Computed values

According to r²SCAN+rVV10, TlSc2InS4 (P-6m2) has a volume per atom of 22.6 Å^3/atom.

At the r²SCAN level, the (001) face of orthorhombic magnesium nickel silicide Mg₂Ni₂Si (Immm, No. 71) shows a ΔE‡_diss from H₂(g) (r²SCAN) of 0.71 eV, a r²SCAN transition state energy for dissociative chemisorption of H₂ of 0.71 eV and a r²SCAN co-adsorption energy of adjacent H₂ fragments of -0.33 eV.

According to r²SCAN, the (0001) face of trigonal Pd₃Sb₂Se₂ (P3̄m1, No. 164) has a work function of 5.55 eV.

According to r²SCAN, orthorhombic As₂H₃₆Mg₁₅Os₆ (Imm2, No. 44) has a net magnetic moment μ of 0.00 Bohr magnetons per atom.

According to GGA-PBE, tetragonal thorium manganese germanide ThMnGe (P4/nmm, No. 129) has a largest site-resolved magnetic moment of 2.75 μ_B, a Js of 0.00 T, a spin polarization ratio at the Fermi energy (absolute value) of 0.0 % and a ferromagnetic stabilization energy relative to the lowest competing magnetic order of -48 meV per magnetic atom.

At the r²SCAN+rVV10 level, tetragonal intermetallic BaPtAl (P4/nmm, No. 129) shows a K of 22 GPa, a shear modulus of 13 GPa and a Young's modulus (Y) of 32 GPa.

At the DFT code (PBEsol) level, SiO2: α-quartz with 1 B added, and 1 O and 1 Si removed, in charge state −1, structure 06de00 shows an energy referenced to the starting point of -0.95 eV.

At the r²SCAN level, triclinic cesium gadolinium oxide Cs₃GdO₃ (P1̄, No. 2) (remark: the magnetic order is undecided) shows a net magnetic moment μ of 0.00 Bohr magnetons per atom.

According to r²SCAN, Cs2RbYF6 (Fm-3m) has a net magnetic moment μ of 0.00 Bohr magnetons per atom.

According to band alignment in G0W0 (on r²SCAN's bands), the (010) face of monoclinic Al₂Ga₂S₅Se (Pc, No. 7) has an ionization energy (G0W0) of 7.17 eV and a G0W0 electron affinity of the most stable surface of 3.53 eV.

At the VASP (PBEsol with hybrid band edges) level, Cd-doped (10^15 cm⁻³) InSe alloyed with 20% GaSe and grown at 325 °C with an anion share of 1 (remark: in holes, at the solubility limit) shows a log10 of the doping limit in cm⁻³ of 14.85.

According to r²SCAN, tetragonal intermetallic Sc₂Cu₂In (P4/mbm, No. 127) has a volume per atom of 17.9 Å^3/atom.

At the r²SCAN level, Ac3Al3Si3O12N2 (C2) shows a volume per atom of 12.6 Å^3/atom.

According to r²SCAN+rVV10, TlGaF6 (R-3) has an electron DOS mass of 0.56 m₀, a lightest principal electron mass of 0.53 m₀, a heaviest principal electron mass of 0.60 m₀, a valence-band DOS effective mass of 10.45 m₀, a minimum eigenvalue of the hole effective-mass tensor of 3.81 m₀ and a hole effective mass in the heaviest direction of 4.70 m₀.

At the DFT code (PBEsol) level, SiC: 4H-SiC with 1 C and 1 N added, and 2 Si removed, structure 52bc2d shows an energy referenced to the starting point of -0.21 eV.

At the HSE06 level, tetragonal Bi₂BrO₄Y (P4/mmm, No. 123) shows a computed Eg^dir of 2.85 eV.